Computed values

At the TASK on r2SCAN geometries level, Si3Ge:In (P-4m2, [In] = 1.9×10²⁰ cm⁻³, 0.521% of Si sites) (ordered alloy host, neutral periodic dopants, site surrounded by 2 Si and 2 Ge, undoped r2SCAN lattice kept, Wyckoff site symmetry mm2, no SOC) (remark: the same calculation in HSE06 missed its lab check; another form is close in energy, and other methods may prefer it) shows a hole optical mass from rigid-band filling of the pure host to the same carrier concentration of 0.286 m_e and a bare plasma frequency ωp of the pristine host under rigid-band p-type doping to the same carrier density of 0.952 eV.
At the TASK on r2SCAN geometries level, α-Ga2O3 (R-3c) with Ta at 3.12% of the Ga positions and a dopant density of 1.3 × 10²¹ /cm³ (periodic charge-neutral dopants, lattice of the undoped crystal from r2SCAN, site point group 1, no spin-orbit coupling) (remark: the same calculation in HSE06 missed its lab check; another form is close in energy, and other methods may prefer it; dopant states pin the Fermi level, so the carrier count is an estimate) shows an optical mass m_opt of the unperturbed host bands filled to the same electron concentration of 0.400 m_e and a bare plasma frequency ωp of the pristine host under rigid-band n-type doping to the same carrier density of 1.62 eV.